Calculated properties

BaBi₂O₄ (space group C2/m, no. 12) was studied in r2SCAN, where its energy required to liberate one O₂ molecule equals 4.55 eV per molecule and its mass loss as O₂ in the first decomposition step equals 3.9 %.